Simulation summary

crystal & space group & functional & computed electronic band gap [eV] \\
\hline
triclinic La$_3$Y$_3$TaNbS$_{14}$ & P1, #1 & HSE06@PBE & 2.1 \\
CdZnS2 & P3m1 & r2SCAN+rVV10 & 1.9 \\